We ran DFT (PBEsol) on a neutral F vacancy (next to 2 Li and 1 Mn) in monoclinic Li2MnF5 [C2/c] (cell size N_atoms = 32) (remark: doubtful) and found that its calculated widest gap near the Fermi level is 0.832 eV.
We ran DFT (LDA) on Si substituting for P (site 2 of 2) in Nb2AsP [C2] (1 in 9) (remark: doubtful: it includes the strain energy of another functional's geometry) and found that its substitution energy is 1.4 eV.
When Sc substituting for Y (next to 12 Ni and 4 Y) in Y3Ni8Ag [R3m] (1 in 9) is calculated with hybrid DFT (HSE06) (remark: doubtful: it includes the strain energy of another functional's geometry), the substitution energy is -0.2 eV.
We ran DFT (PBEsol) on a neutral Co interstitial in trigonal Cs2CoS2F [P-3m1] (24-atom cell, chemical potentials of the pure elements) (remark: doubtful) and found that its formation energy is 1.5 eV.
When a tetragonal Ta5Mo4(100) slab [I4/mmm] (9.6 Å thick) is calculated with r²SCAN+SOC, the density of states within about 0.2 eV of the Fermi level is 0.900 states/eV per atom.
When Si-site Li (site 3 of 5) in 15R-SiC [R3m] (sublattice concentration 1/35) is calculated with SevenNet-0+D3(BJ) (machine-learned potential), the substitution energy is 4.1 eV.
We ran DFT (PBEsol) on a hexagonal HfN(10-10) slab [P6_3/mmc] (10.8 Å thick) and found that its density of states within about 0.2 eV of the Fermi level is 0.377 states/eV per atom.
We ran PET-OMAD-S (machine-learned potential) on a neutral Te vacancy (site 2 of 4) in triclinic HfZr2NbTe8 [P-1] (24-atom cell, chemical potentials of the pure elements) (remark: doubtful: it includes the strain energy of another functional's geometry) and found that its formation energy is 2.7 eV.
We ran r²SCAN+D3(BJ)-ATM on a neutral O vacancy (next to 4 La) in rhombohedral La6IrO12 [R-3] (cell size N_atoms = 38) and found that its calculated widest gap near the Fermi level is 1.454 eV and its calculated gap between filled and empty levels is 0.494 eV.
When a hexagonal AlB2(10-11) slab [P6/mmm] (10.2 Å thick) is calculated with optB88-vdW (remark: doubtful: it includes the strain energy of another functional's geometry), the surface energy is 1.7 J/m2.
We ran hybrid DFT (HSE06) on Sc-site Sb (8-fold site) in hexagonal Sc5Ge3 [P6_3/mcm] (sublattice concentration 1/20) and found that its density of states within about 0.4 eV of the Fermi level is 0.427 states/eV per atom.
We ran hybrid DFT (HSE06) on the (110) surface of WNi3Zn2 [P4/mmm] (11.3 Å film) (remark: doubtful: it includes the strain energy of another functional's geometry) and found that its surface energy is 2.2 J/m2.
When the (100) surface of ZrPd6Au2 [C2/m] (12.6 Å film) is calculated with DFT (PBEsol), the density of states within about 0.2 eV of the Fermi level is 0.599 states/eV per atom.
When a neutral Ca interstitial in Ca2Pt4Ga3Al [P-4m2] (30-atom cell, from the pure elements) is calculated with SevenNet-l3i5 (machine-learned potential), the formation energy is 2.0 eV.
We ran DFT (r2SCAN) on orthorhombic YLu2Au5 [Amm2] (remark: doubtful: the cell and its end members may not have kept one structure) and found that its energy of mixing from Y3Au5 and Lu3Au5 in the P-62m structure is 1.758 meV/atom.
We ran DFT (r2SCAN) on orthorhombic V2AuS4 [Imm2] and found that its density of states within about 0.4 eV of the Fermi level is 0.597 states/eV per atom.
We ran DFT (PBEsol) on HfIr4Al3 [P4/mmm] and found that its density of states within about 0.4 eV of the Fermi level is 0.272 states/eV per atom.
We ran HISS on tetragonal Pd4Pt5 [I4/mmm] and found that its calculated band gap is 0.0 eV.
When cubic Nb6VAl [Pm-3] is calculated with DFT (r2SCAN), the lattice constant a is 5.170 Å.
We ran DFT (r2SCAN) on tetragonal Hf3Ni2Zn [P4/mmm] and found that its volume is 16 Å³/atom.
When a neutral Mg antisite on the Pd site (next to 8 Pd and 4 Sc) in tetragonal MgScPd6 [P4/mmm] (32-atom cell, chemical potentials of the pure elements) is calculated with MACE-MPA-0 (machine-learned potential), the formation energy is -0.7 eV.
We ran DFT (r2SCAN) on Ag2AlGaSSe3 [P1] and found that its onset of strong absorption (10 per μm) is 2.765 eV, its reflectance at 589 nm is 23.44 %, its refractive index at 589 nm is 2.866, its extinction coefficient at 589 nm is 0.168, its refractive index at 193 nm is 2.347 and its extinction coefficient at 193 nm is 1.798.
When MgMnIn4Se7S [Cm] is calculated with PET-OMat-S (machine-learned potential), the bulk modulus is 51 GPa.
When a trigonal Ta2NbWC2(11-20) slab [P3m1] (4.6 Å thick) is calculated with DFT (LDA), the work function is 3.9 eV.